Crystal & Case & Theory & Remark & Result \\
\hline
amorphous SiO2 with 4.1 OH per nm² & full inhibitor layer of pinacolborane (bound by HBpin + H* → BC6H12O2* + H2), 1.45 nm² cell, 2.8 molecules per nm² & ωB97M-V//r²SCAN+rVV10 & r2SCAN+rVV10 missed its lab check on layers' densities and losses; one patch of a glass that a learned potential made; sensitive to the site; the slab has a lower form; this layer may not form & layer-averaged reaction energy per molecule -1.38 eV; ΔE$_{r}$ of re-attaching the weakest-held molecule -1.02 eV \\
amorphous In-Ga-Zn oxide (In:Ga:Zn = 1:3:6) & O atom (bonded to 1 Ga and 2 Zn; 2.62 Å from the defect) at an O vacancy holding one H (charge -1; as H on metal; the missing O was bonded to 1 Ga and 3 Zn; nearest metals Zn at 1.4 Å, Zn at 1.4 Å, Zn at 1.6 Å, Zn at 3.4 Å and Zn at 3.4 Å) & HSE06 on r²SCAN geometries & such values missed their lab check; a learned potential made the glass; metals trap two of the electrons, and in HSE06 such forms are almost never as stable as charge +1 & ¹⁷O QCC (C_Q) 5.00 MHz \\